Computed values

monoclinic Bi<sub>4</sub>AsTe<sub>4</sub>Cl (No. 12) was studied in PBE+D3(BJ), where its average interlayer spacing equals 9.781 Å.
A freestanding sheet of WMoO<sub>6</sub> was studied in DFT-PBE (remark: doubtful), where its electron affinity (EA) equals 8.53 eV.
rock-salt TiN (Fm-3m) was studied in DFT (LDA) (remark: doubtful: it includes the strain energy of another functional's geometry), where its E<sub>f</sub> equals -2.19 eV per atom. When it is measured, the formation enthalpy is -336.2 kJ/mol (B1, 298 K).
hexagonal MoTaS<sub>4</sub> (No. 187) was studied in vdW-DF-C09, where its density of states within about 0.4 eV of the Fermi energy equals 0.333 states/eV per atom.
monoclinic W<sub>2</sub>Pt<sub>4</sub>NiSi<sub>5</sub> (No. 6) was studied in DFT-PBEsol, where its average volume per atom equals 14.5 Å^3/atom.
monoclinic InSb<sub>3</sub>SeTe<sub>5</sub> (No. 6) was studied in optB88-vdW (remark: doubtful: it includes the strain energy of another functional's geometry), where its E<sub>f</sub> equals -0.17 eV per atom.
Within DFT-PBEsol, the (1 0 0) surface plane of tetragonal Hg<sub>5</sub>Se<sub>4</sub>Te (No. 119) (thickness t = 8.8 Å) is found to have an electron affinity (EA) of 4.68 eV.
The (0 0 1) surface plane of tetragonal Hf<sub>3</sub>CN<sub>2</sub> (No. 139) (thickness t = 6.9 Å) was studied in DFT-PBE, where its density of states within about 0.2 eV of the Fermi energy equals 0.251 states/eV per atom.
A freestanding sheet of gamma-gallium monoselenide (3L) was studied in DFT (LDA), where its cleavage energy equals 0.15 J/m².
Neutral interstitial H (H<sub>i</sub>) in trigonal CaZn<sub>2</sub>P<sub>2</sub> (No. 164) (30-atom supercell) was studied in revPBE+D3 (remark: doubtful), where its total magnetization of the cell equals 0.102 μ_B and its largest atomic spin magnetic moment equals 0.024 μ_B.
The (0001) surface plane of hexagonal KMo<sub>3</sub>Te<sub>3</sub> (No. 176) (thickness t = 9.1 Å) was studied in DFT-PBEsol, where its ionization energy equals 4.41 eV.
Within DFT-PBEsol, a neutral Ba vacancy in Ba2WReO6 (Fm-3m) (30-atom cell, from the pure elements) (remark: doubtful) is found to have a defect formation enthalpy ΔH<sub>f</sub> of 3.23 eV.